Simulation summary

compound	system	functional	mass-weighted atomic displacement between the relaxed +3 and +2 charge states [amu^½ Å]	maximum atomic displacement between charge states +3 and +2 [Å]
4H-silicon carbide	Ta$_{\mathrm{i}}$ defect, net spin 0 μB at charge +3 and 1 μB at charge +2	DD-r2SCAN	1.97	0.13